DFT results

Q: What does PBE+D3(BJ) give for Cs3CdPb2F9 [P-3m1] (remark: doubtful: it includes the strain energy of another functional's geometry)?
A: The energy relative to the composition-weighted average of CsPbF3 and CsCdF3 in their Pm-3m forms is -2.504 meV atom⁻¹.